Crystal; Space group; Case; Functional; Remark; Result; experimental value
LiRuF6; P312; +2.4% biaxial strain in the (0001) plane; DFT-HSE06; -; "largest local spin magnetic moment μ_spin 1.894 μB; energy relative to the unstrained structure 2.374 meV atom⁻¹; direction-averaged in-plane stress σip (positive for tension) 1.212 GPa"; -
cubic diamond (carbon); -; uniaxially strained by -1% along [110]; DFT-HSE06; -; calculated lowest direct bandgap 6.802 eV; unstrained C (diamond, Fd-3m): smallest direct gap 7.3 eV (Γ25'v to Γ15c)
MgCu2SiS3Te; Cm, #8; -; DFT-PBEsol; -; lowest ω_opt(Γ) (< 0 if imaginary) 58.05 cm^-1; -
Sc2NiAg; Fm-3m; -; SCAN; -; "DOS near EF (about ±0.2 eV) 0.710 states/eV per atom; average band velocity magnitude at EF 5.271 10⁵ m/s"; -
AuSbO2; P2_1/m, #11; -; DFT-HSE06; doubtful: it relaxed to a cell whose proportions differ from the given one's by over 8%; average volume per atom 17.3 Å³/atom; -
MgAs4; P21/c; -; DFT-PBEsol; -; E_form -0.19 eV per atom; MgAs4 (P41212): formation enthalpy -126 kJ/mol (298 K)
InAuBa2O4; P4/mmm, #123; -; DFT-HSE06; -; calculated band gap 2.80 eV; -
NaLi2AcP2; P-3m1; -4.5% biaxial strain in the (0001) plane; DFT-PBEsol; without LO-TO splitting; highest optical phonon frequency at Γ 439 cm^-1; -
RbAlC2O6; R-3; on the lattice of KAlC2O6; HSE06+BSE; -; "Eb (lowest direct exciton) 2.809 eV; excitation energy of the lowest-lying bright excitonic state 5.919 eV; n(589 nm) with excitonic effects 1.693"; -
NiPtGe2Si2; R-3m, #166; ε = +2.4% along [0001], all other strain components zero; DFT-r2SCAN; -; calculated band gap 0.00 eV; -
ordered InSe0.5S0.5; Pmn2_1, #31; -; DFT-r2SCAN; -; directional harmonic mean hole mass ⟨1/mh*⟩⁻¹ 0.555 m_0; -
Au2Hf; P6/mmm, #191; -; N12; without LO-TO splitting; highest optical phonon frequency at Γ 167 cm^-1; -